Computed values

| Formula | Case | Method | Energy relative to the unstrained cell [meV/atom] | Uniaxial stress, positive in tension [GPa] |
|---|---|---|---|---|
| 2H-molybdenum ditelluride | +1.5% uniaxial strain along [11-20], other dimensions held | LDA | 2.267 | 1.957 |